Computed values

Calculations on CH3F adsorbed on the Ir(111) surface with detailed balance with unit sticking on optB88-vdW//rev-vdW-DF2 (remark: the same calculation in rev-vdW-DF2 missed its lab check on binding energies) yield a log10 of the desorption rate constant in s⁻¹ (200 °C) of 11.7, a log10 of the desorption rate constant in s⁻¹ (300 °C) of 12.1 and a log10 of the desorption rate constant in s⁻¹ (400 °C) of 12.2.